formula	space group	theory	remark	magnetic moment [μB per atom]
PdCrF6	P-1	r2SCAN+U	-	0.00
Cs2RbH3	P-3m1	DFT (PBEsol)	-	0.00
MgCN2	R-3m	r2SCAN+rVV10	-	0.00
AgAs2	C2/m	HSE06 hybrid DFT	-	0.00
Ag₂HgO₂	C2/m	r2SCAN+rVV10	-	0.00
Ni₁₁BeGe₄	I4/mmm	r2SCAN meta-GGA	-	0.00
Be₃CoS₄	Pmn2₁	r2SCAN meta-GGA	-	0.00
AlHCl₂	Immm	r2SCAN+rVV10	-	0.00
MgHfNi₄	F4̄3m	r2SCAN meta-GGA	-	0.00
Cu₂Ge₃As₂Te₂	Cmc2₁	r2SCAN+rVV10	-	0.00
PaZr₅N₆	C2/m	r2SCAN meta-GGA	-	0.00
La₂ZnSb₄	P4̄m2	DFT (PBEsol)	-	0.00
CaGa₄O₇	C2/c	r2SCANh	-	0.00
ThZr₂N₄	Fd3̄m	r2SCANh	-	0.00
Ba₂Bi₆O₈Se₃	P4̄m2	BEEF-vdW	-	0.00
CoZn2Al6	I4/mmm	r2SCAN meta-GGA	-	0.00
Cs₂Rb₂Se	R3̄m	r2SCAN meta-GGA	-	0.00
TlSrSb₃Si₂O₁₃	P3̄1m	rev-vdW-DF2	-	0.00
Sc₃SiB₅	P3̄m1	r2SCAN+rVV10	-	0.00
Ni₂Zn₂Ga	P3̄m1	r2SCAN meta-GGA	-	0.00
Zn₆Sn₃P₈	P4̄m2	r2SCAN meta-GGA	-	0.00
VF₃	Cmcm	r2SCAN meta-GGA	the magnetic order is undecided	0.50
Pb3ZnO4	P-43n	r2SCAN meta-GGA	-	0.00
SnAs2	Pnma	r2SCAN meta-GGA	-	0.00